Computed values

beta-trisilicon tetranitride, native nitrogen interstitial (N_i), net spin 1 μB at charge -2 and 0 μB at charge -3, in a metastable form at charge -2 by HSE (remark: one charge is never the lowest (negative U); an unsure charge correction; such energies were too low in their lab check) -> classical (Franck-Condon) emission energy for radiative electron capture at charge -2 2.76 eV, vertical optical ionization energy, hole to the valence band, initial charge state -2 3.01 eV
Al(CH3)2 adsorbed on Al/Co-terminated CoAl(110) by rev-vdW-DF2 (remark: some starts fell apart, so it may be short-lived) -> sum of net atomic Bader charges over the adsorbate 0.44 e, adsorbate-induced work function change, one adsorbate per 0.91 nm² -0.01 eV, largest harmonic frequency of the adsorbed species 2981 1/cm
the gas-phase dissociative electron attachment e⁻ + BF3(PMe3) → BF2(PMe3) + F⁻ by PBE0-D3(BJ)//ωB97X-D3(BJ) (remark: not checked against measurements) -> reaction threshold energy from thermochemistry at 0 K 3.47 eV
Pd5ZnSe (P4/mmm, tetragonal), r2SCAN structure by GGA-PBEsol -> mean Fermi velocity v_F 5.11 ×10⁵ m/s
gas-phase electron-impact dissociative ionization SiF2Br2 + e⁻ → Br⁺ + SiF2Br + 2e⁻ by PBE0-D3(BJ)//ωB97X-D3(BJ) (remark: not checked against measurements) -> reaction threshold energy from thermochemistry at 0 K 15.75 eV
amorphous In-Ga-Zn-O (In:Ga:Zn = 2:1:1), 99 O atoms, defect-free, quenched sample 1 by r²SCAN (remark: not checked against measurements; a learned potential made the glass) -> rms deviation of per-atom initial-state O 1s shifts from their mean 0.31 eV, most negative O 1s core-level binding-energy shift from the average (initial-state approximation) -0.61 eV, ΔBE_max(O 1s) (initial-state approximation, referenced to the site average) 1.03 eV
Sn adatom on a free-standing 1H-MoS2 monolayer with a nearest-neighbour S divacancy in the top layer by HSE06+rVV10 on r²SCAN+rVV10 geometries (remark: the same calculation in r2SCAN+rVV10 missed its lab check) -> binding strength at the deepest site, measured from the isolated atom (positive if bound) 3.79 eV, transition-state energy for penetration relative to the free atom 1.56 eV, ΔE at the most stable site, relative to an adatom on the defect-free sheet -2.64 eV, energy change from an adatom on the pristine sheet to the transition state for crossing the sheet 2.71 eV
extra Zn atom in organosilicate glass (SiCOH) with one methyl group to each Si, charge +2, Fermi level at mid-gap, mean over cells' lowest sites by HSE06 on r²SCAN geometries (remark: not checked against measurements; the glass is a bond-switching model) -> solution energy with a gas-phase Zn atom as reference 2.21 eV
the reactant complex of the gas-phase abstraction HfF4 + CH3 → HfF3 + CH3F, doublet by PBE0-D3(BJ)//ωB97X-D3(BJ) (remark: not checked against measurements; strong spin-orbit coupling is left out) -> enthalpy change from the free reactants at 298 K -19.9 kJ/mol
Si–O scission by aqueous F⁻ in borosilicate glass modeled as the Si(OH)3–OB(OH)2 cluster, 3 further explicit waters, etchant at 1 mol/L, associative path by ωB97M-V/SMD//B3LYP-D4 (remark: this method missed its lab check) -> ΔG‡ at 25 °C (maximum rise in G from the reactants or any prior minimum) 45.3 kJ/mol, log10 of the per-bond transition state theory rate in s⁻¹ at 25 °C in 1 M etchant 4.9, log10 k_Eyring (second order, per bond, k in L mol⁻¹ s⁻¹, dilute limit, 25 °C) 4.9
wet-etch reaction in which aqueous HF2⁻ breaks the Si-Si bond of silicon modeled as a SiH2(OH)-SiF3 cluster, 3 further explicit waters, etchant at 1 mol/L, an alternative to the lowest path found, associative path by LC-ωPBE-D3(BJ)/SMD//B3LYP-D4 (remark: this method missed its lab check) -> ΔG‡ at 25 °C (maximum rise in G from the reactants or any prior minimum) 41.8 kJ/mol
Ni2Al3 (P-3m1, trigonal), cobalt replacing aluminum (Co_Al), the 1a Al site by RPBE (remark: not checked against measurements) -> E_f − E_f,min for Co sites, Ni-rich limit bounded by zero native defect formation energy 1.77 eV, E_f − E_f,min for Co sites, Al-rich limit bounded by zero native defect formation energy 3.14 eV, E_f − E_f,min for Co sites at mid-range chemical potentials 2.39 eV
(111)[1-10] symmetric tilt grain boundary in MoSi2 with the C11b structure by GGA-PBEsol (remark: not checked against measurements) -> GBE (grain boundary energy) 2.053 J m-2
the gas-phase dissociation GaMe2(iPr)⁻ → GaMe(iPr)⁻ + CH3 by ωB97M-V//ωB97X-D3(BJ) (remark: not checked against measurements; the ion is at best metastable) -> dissociation energy (T = 0 K) 2.08 eV
gaseous InH2Br, name: bromodihydridoindium by ωB97M-V//ωB97X-D3(BJ) -> In 5p contribution to the orbital occupied by the extra electron at the optimized anion geometry 55 %, In 5s contribution to the orbital occupied by the extra electron at the optimized anion geometry 20 %, H 1s contribution to the orbital occupied by the extra electron at the optimized anion geometry 12 %, Br 4p contribution to the orbital occupied by the extra electron at the optimized anion geometry 8 %, fraction of the relaxed anion's excess-electron orbital outside the occupied free-atom shells 6 %, RMS orbital radius of the additional electron in the relaxed negative ion 2.1 angstrom
the reaction CH3CCH* + O* → CH2CCH* + OH* on Mo(110) by optB88-vdW//rev-vdW-DF2 (remark: the same calculation in rev-vdW-DF2 missed its lab check) -> activation energy E_a (reference: reactants adsorbed separately) 1.81 eV
bare Ru(0001) slab, surface Ru atom (bonded to 9 Ru, and to Hf of the adsorbate; level with the adsorbate-free surface's top heavy atom) beside intact adsorbed HfF4, coverage 0.99 per nm² by RPBE ΔSCF on r²SCAN+rVV10 geometries (remark: its lab check passed, but had no case like this) -> ruthenium 3d5/2 electron binding energy below the Fermi level after calibration against a single experimental peak 279.51 eV, Ru 3d5/2 CLS relative to the substrate component -0.48 eV
Al3Ti (I4/mmm), randomly placed Ti vacancies, D022 structure, 3.1 per 100 lattice sites, or 12% of the Ti sites by GGA-PBEsol -> electronic density of states at the Fermi energy, N(E_F) 0.43 states/(eV atom)
lanthanum disilicide (I41/amd, tetragonal), lanthanum vacancy (V_La) by RPBE + transition-state theory with r²SCAN vibrations (remark: the same calculation in r2SCAN missed its lab check on diffusion in compounds; a lower path may exist) -> log10 D_d ∥ c (defect diffusivity in cm²/s, T = 300 °C) -26.1
amorphous oxide of In and Zn in the atomic ratio 1:3, Zn atom (neighbours O at 1.90, 2.06, 2.09 and 2.10 Å; H at 1.72 Å; nearest metal Zn at 2.86 Å; 1.72 Å from the defect) at interstitial H (charge 0; as H on metal; nearest metals Zn at 1.7 Å, Zn at 2.0 Å, Zn at 2.0 Å, Zn at 2.7 Å and Zn at 3.1 Å) by LAK on r²SCAN geometries (remark: a learned potential made the glass; the structure isn't a minimum in HSE06; this form is never the stable one in HSE06) -> s contribution to the local spin moment in the PAW sphere 0.008 electrons, p-orbital spin population in the atom's PAW sphere 0.005 electrons, d-projected spin population within the atomic PAW sphere 0.066 electrons
MoP (P-6m2), free-standing 1.12 nm thick (10-10) film, 8 atomic layers, unlike faces with the top one P-terminated, with 9.7 N atoms/nm² adsorbed in an ordered layer on the top face by r²SCAN (remark: this method missed its lab check on elements' work functions; the adsorbed layer is unstable against desorbing as molecules) -> electron work function W, mean of the top and bottom sides 4.65 eV
fcc Rh(110) dosed at random with O to 16.3 atoms/nm² and then annealed, mean of 2 samples, 123 Å² surface cell by LAK + Boltzmann transport (remark: the same calculation in r2SCAN missed its lab check; a lower electronic state was found but not used) -> drift-momentum loss fraction 1 − p on electron scattering (specular = 0) 0.913, ⟨Δρ·d⟩ per surface, average over current directions, thick film 5.43 μΩ cm nm, Δρ·d per surface, thick-film limit, I ∥ [1-10] 4.27 μΩ cm nm, Δρ·d per surface, thick-film limit, I ∥ [001] 6.58 μΩ cm nm
CsCl-type nickel monoaluminide, phosphorus replacing aluminum (P_Al) by GGA-PBEsol (remark: not checked against measurements) -> isotropic elastic dipole (positive for lattice expansion) -2.1 eV
CoCp(CO)2 adsorbed on hydroxylated hexagonal La2O3(0001), with 10.0 OH per nm², coverage 0.83 per nm², intact by r²SCAN+rVV10 (remark: one of several forms of this termination; the surface is metastable, as it has a lower form; a bond of the surface opens) -> maximum change in C–C bond length upon adsorption -0.029 angstrom
gas-phase dipolar dissociation e⁻ + YCl → Y⁺ + Cl⁻ + e⁻ by PBE0-D3(BJ)//ωB97X-D3(BJ) (remark: not checked against measurements; a ground state's spin is unsure) -> reaction threshold energy from thermochemistry at 0 K 7.85 eV
monoclinic hafnium(IV) oxide, ruthenium replacing hafnium (Ru_Hf), charge -1, spin 1/2, about C1 symmetry, nucleus: O with 1 Ru at 2.00 Å and 2 Hf at 2.04 to 2.06 Å, 2.0 Å from the atom with the most spin by r²SCAN on HSE06 geometries -> eQV_zz/h at the ¹⁷O nucleus -3.55 MHz, Voronoi spin population of the atom 0.023 electrons
adlayer of TaCp on Al-terminated Al3Ta(110), 1.4 nm² cell by rev-vdW-DF2 -> work function for an areal density of 4.3 adsorbates per nm² 3.59 eV, mean Bader charge per adsorbate at 4.3 per nm² -0.25 e
interstitial H in amorphous InGaZnO4 (cooled at 270 K/ps), 168-atom sample no. 4 by r²SCAN + transition-state theory (remark: a learned potential made the glass; the activation energy is too high, to judge by measurements) -> activation energy E_a for diffusion of the defect with charge +1 between 100 and 400 °C 1.32 eV, log D_0 (base 10, D_0 in cm²/s) from the Arrhenius relation D = D_0 exp(-E_a/kT), q = +1, 100 to 400 °C -2.0
monoclinic HfO2 (P21/c) alloyed with Ce at 6.25% of the metal sites, clamped to the polar phase's (001) plane at -2% biaxial strain, in its own lowest orientation, one quasi-random Hf30Ce2O64 cell by GGA-PBEsol (remark: not checked against measurements) -> theoretical electronic band gap (counting any defect levels) 2.3 eV
the gas-phase dissociative electron attachment e⁻ + SiH(OH)2 → Si(OH)2 + H⁻ by PBE0-D3(BJ)//ωB97X-D3(BJ) (remark: not checked against measurements) -> reaction threshold energy from thermochemistry at 0 K 1.21 eV
amorphous In-Ga-Zn oxide (In:Ga:Zn = 3:1:2), In atom (bonded to 6 O; 3.84 Å from the defect) at an O vacancy (charge +2; the missing O was bonded to 1 In, 1 Ga and 2 Zn; nearest metals Ga at 1.9 Å, In at 2.4 Å, Zn at 2.4 Å, Zn at 2.9 Å and Zn at 3.0 Å) by r²SCAN (remark: such values missed their lab check, which had only other elements; a learned potential made the glass; includes a lasting rearrangement of the glass) -> ¹¹⁵In NMR quadrupolar coupling parameter C_Q -356 MHz, asymmetry η_Q of the quadrupole coupling tensor 0.72
non-crystalline In2O3, In atom (bonded to 6 O; 3.66 Å from the defect) at interstitial H (charge +1; as a hydroxyl; nearest metals In at 2.5 Å, In at 2.6 Å, In at 2.7 Å, In at 2.8 Å and In at 3.0 Å) by r²SCAN (remark: not checked against measurements; a learned potential made the glass; without the cell's charged background, about 0.2 eV higher per unit of positive charge; with the core hole its sign may differ) -> In 1s binding energy shift in the initial-state approximation, relative to the In mean in the pristine film 0.12 eV, In 1s binding energy shift without final-state effects, relative to the same atom in the absence of the defect 0.02 eV